Computed values

Formula & Symmetry & Functional & Incompressibility [GPa] \\
\hline
Ba2ScMoO6 & P42/mnm & r2SCAN+U & 158 \\